First-principles data

With r²SCAN+rVV10, we obtain for the reaction Ta-O + H2S → Ta-SH + H-O of one molecule with one Ta-O bond in Ta<sub>2</sub>O<sub>5</sub> (amorphous) (at one 1.94 Å bond picked for a low product, with the attacked Ta bonded to 6 O, and the leaving O to 2 Ta at an angle of 133° to the bond, in the product) (remark: a learned potential made the glass; other bonds change too; the attacked bond doesn't fully break) an internuclear distance r between the attacked tantalum and the leaving oxygen of 2.22 Å, an internuclear distance r between the attacked tantalum and the sulfur of the attacking molecule of 2.69 Å, an internuclear distance r from the transferred H to the S of the attacking molecule of 4.36 Å and a separation between the departing oxygen and the hydrogen being transferred of 0.98 Å.